Calculated properties

formula  case  method  remark  result
dmap (1-dimethylamino-2-propoxide) elimination step Al(dmap)(CH3)* → Al(CH3)* + dmap* on Al-terminated Ni2Al3(10-11)  dmap: 1-dimethylamino-2-propoxide  harmonic transition-state theory on r2SCAN+rVV10//rev-vdW-DF2  the same calculation in rev-vdW-DF2 missed its lab check on barriers; DFT didn't follow the whole path  log10(kf/s⁻¹) at 200 °C 1.7; log10(kf/s⁻¹) at 300 °C 3.6; log10(kf/s⁻¹) at 400 °C 4.9; log10 of the backward rate constant in site⁻¹ s⁻¹ at 300 °C and unit coverages 1.0
reaction Ru(CH3)Cp(CO)2* + H* → RuCp(CO)2* + CH4* on Ru(0001) precovered with 10.1 H per nm²  1.59 nm² of surface per periodic cell  harmonic transition-state theory on rev-vdW-DF2  this method missed its lab check on clean surfaces' barriers; the search may have missed a lower arrangement of the layer; may be too fast, as any rise to the separated fragments isn't counted  log10(kf/s⁻¹) at 200 °C, per site at unit coverages 1.9; log10(kf/s⁻¹) at 300 °C, per site at unit coverages 4.0; log10(kf/s⁻¹) at 400 °C, per site at unit coverages 5.6
reaction AlHBr2* → AlHBr* + Br* on Al-terminated D023-ZrAl3(110)  -  harmonic transition-state theory on optB88-vdW//rev-vdW-DF2  the same calculation in rev-vdW-DF2 missed its lab check on barriers  log10(kf/s⁻¹) at 200 °C 10.0; log10(kf/s⁻¹) at 300 °C 10.5; log10(kf/s⁻¹) at 400 °C 10.8; log10 of the backward rate constant in site⁻¹ s⁻¹ at 300 °C and unit coverages 11.4; log10 of the reaction probability per gas-surface collision at 300 °C 0.0
formation of C2* and H* from CHC* on the Al/Rh-terminated RhAl(110) slab with Al preadsorbed at an areal density of 15.8 nm⁻²  1.01 nm² of surface per periodic cell  harmonic transition-state theory on optB88-vdW//rev-vdW-DF2  the same calculation in rev-vdW-DF2 missed its lab check on clean surfaces' barriers; the surface itself rearranges; an adsorbed state may be short-lived  log10(kf/s⁻¹) at 200 °C -2.7; log10(kf/s⁻¹) at 300 °C 0.2; log10(kf/s⁻¹) at 400 °C 2.1
reaction SiH3Cl* → SiH3* + Cl* on Si-terminated tetragonal MoSi2(112) precovered with 3.6 (Cp) per nm²  1.65 nm² of surface per periodic cell  harmonic transition-state theory on RPBE//rev-vdW-DF2  the barrier may be too high, as the path starts above the reactants' lowest state; the layer rearranges into a higher form than its reference, and a lower one may exist; the search may have missed a lower arrangement of the layer; the reactant is unbound in this method, so this means little  log10(kf/s⁻¹) at 200 °C -8.0; log10(kf/s⁻¹) at 300 °C -4.6; log10(kf/s⁻¹) at 400 °C -2.2
H transfer to the surface (AlH(CH3)2* → Al(CH3)2* + H*) on the Al-terminated Al3Ti(110) slab with a preadsorbed Br layer of 8.6 atoms nm⁻²  1.4 nm² of surface per periodic cell  harmonic transition-state theory on r2SCAN+rVV10//rev-vdW-DF2  the same calculation in rev-vdW-DF2 missed its lab check on clean surfaces' barriers; the surface itself rearranges; the layer rearranges into a lower form than its reference; an adsorbed state may be short-lived; the layer has a lower arrangement that the search missed; counts from the reactant's rearranged layer; may include a further rebuilding of the surface; a lower path, on which other bonds change too, may exist  log10(kf/s⁻¹) at 200 °C 8.3; log10(kf/s⁻¹) at 300 °C 9.1; log10(kf/s⁻¹) at 400 °C 9.6
loss of one H atom from adsorbed CH3CC to the Hf/N-terminated HfN(100) surface, leaving CH2CC* and H*  -  harmonic transition-state theory on optB88-vdW//rev-vdW-DF2  the same calculation in rev-vdW-DF2 missed its lab check on barriers  log10(kf/s⁻¹) at 200 °C 2.2; log10(kf/s⁻¹) at 300 °C 4.0; log10(kf/s⁻¹) at 400 °C 5.2; log10 of the backward rate constant in site⁻¹ s⁻¹ at 300 °C and unit coverages 1.5
the reaction Ti(N(CH3)2)2Cl2* → Ti(CH3NCH2)(N(CH3)2)Cl2* + H* on Si-terminated C54-TiSi2(111) precovered with 8.8 Si per nm²  1.36 nm² cell  harmonic transition-state theory on optB88-vdW//rev-vdW-DF2  the same calculation in rev-vdW-DF2 missed its lab check on clean surfaces' barriers; may be too fast, as any rise to the separated fragments isn't counted  log10(kf/s⁻¹) at 200 °C 5.3; log10(kf/s⁻¹) at 300 °C 6.7; log10(kf/s⁻¹) at 400 °C 7.8; log10 of the reaction probability per gas-surface collision at 300 °C -4.7
reaction Ir(EtCp)(cod)* → Ir(cyclo[C(CHCH3)CHCHCHCH])(cod)* + H* on Ir(211) precovered with 5.5 H per nm²  1.82 nm² cell, cod: 1,5-cyclooctadiene  harmonic transition-state theory on rev-vdW-DF2  this method missed its lab check on clean surfaces' barriers; an adsorbate's ring lies on the surface, and has nearly left its metal; may be too fast, as any rise to the separated fragments isn't counted  log10(kf/s⁻¹) at 200 °C 7.0; log10(kf/s⁻¹) at 300 °C 8.0; log10(kf/s⁻¹) at 400 °C 8.7
Si2H6(a) → SiH3SiH2(a) + H(a) on the Rh(111) surface with a preadsorbed fluorine density of 11.9 atoms/nm²  1.01 nm² of surface per periodic cell  harmonic transition-state theory on optB88-vdW//rev-vdW-DF2  the same calculation in rev-vdW-DF2 missed its lab check on clean surfaces' barriers; an adsorbed state may be short-lived; it may split as it lands; the saddle has no imaginary mode on a rigid slab; may be too fast, as any rise to the separated fragments isn't counted; a reactant or product has no intact minimum  log10(kf/s⁻¹) at 200 °C 11.3; log10(kf/s⁻¹) at 300 °C 11.5; log10(kf/s⁻¹) at 400 °C 11.7
elementary step Al(N(CH3)2)2(Me-amd)* → Al(N(CH3)2)2* + Me-amd* on the mixed Al/Ru termination of RuAl(110)  Me-amd: N,N'-dimethylacetamidinate  harmonic transition-state theory on rev-vdW-DF2  this method missed its lab check on barriers  log10(kf/s⁻¹) at 200 °C 9.9; log10(kf/s⁻¹) at 300 °C 10.6; log10(kf/s⁻¹) at 400 °C 11.1; log10 of the backward rate constant in site⁻¹ s⁻¹ at 300 °C and unit coverages 7.5; log10 of the reaction probability per gas-surface collision at 300 °C 0.0
reaction Si2Cl6* → 2 SiCl3* on Ni/Si-terminated NiSi(111) precovered with 0.6 iPr-dad per nm²  1.54 nm² cell, iPr-dad: 1,4-diisopropyl-1,4-diazabutadiene  harmonic transition-state theory on optB88-vdW//rev-vdW-DF2  the same calculation in rev-vdW-DF2 missed its lab check on clean surfaces' barriers; only an estimate, as no saddle converged; may be too fast, as any rise to the separated fragments isn't counted  log10(kf/s⁻¹) at 200 °C 7.6; log10(kf/s⁻¹) at 300 °C 8.4; log10(kf/s⁻¹) at 400 °C 8.9; log₁₀ of the reaction probability per gas-surface collision at 300 °C, without blocking by the layer -1.4
the reaction CH3CNCH2* → CH3CNCH* + H* on Co/Si-terminated CoSi2(110)  -  harmonic transition-state theory on r2SCAN+rVV10//rev-vdW-DF2  the same calculation in rev-vdW-DF2 missed its lab check on barriers  log10(kf/s⁻¹) at 200 °C 5.0; log10(kf/s⁻¹) at 300 °C 6.5; log10(kf/s⁻¹) at 400 °C 7.5; log10 of the backward rate constant in site⁻¹ s⁻¹ at 300 °C and unit coverages 7.2
SiH2I2* → SiHI2* + H* elementary reaction on Si-terminated IrSi ((011) facet, axes b < a < c) with an F precoverage of 5.1 per nm²  1.57 nm² of surface per periodic cell  harmonic transition-state theory on rev-vdW-DF2  this method missed its lab check on clean surfaces' barriers; it may split as it lands; the saddle is mainly another motion than the bond's breaking  log10(kf/s⁻¹) at 200 °C 11.5; log10(kf/s⁻¹) at 300 °C 11.6; log10(kf/s⁻¹) at 400 °C 11.7
H loss from cyclic CH(SiH2)CHCHCHCH* to cyclic CH(SiH)CHCHCHCH* and adsorbed H on Si-terminated Mo5Si3(110)  -  harmonic transition-state theory on rev-vdW-DF2  this method missed its lab check on barriers  log10(kf/s⁻¹) at 200 °C 7.7; log10(kf/s⁻¹) at 300 °C 8.7; log10(kf/s⁻¹) at 400 °C 9.3; log10 of the backward rate constant in site⁻¹ s⁻¹ at 300 °C and unit coverages 7.9
reaction Al(hfac)* → Al* + hfac* on Al/Cu-terminated θ-CuAl2(101)  hfac: hexafluoroacetylacetonate  harmonic transition-state theory on rev-vdW-DF2  this method missed its lab check on barriers; a much lower path may exist  log10(kf/s⁻¹) at 200 °C 0.2; log10(kf/s⁻¹) at 300 °C 2.6; log10(kf/s⁻¹) at 400 °C 4.3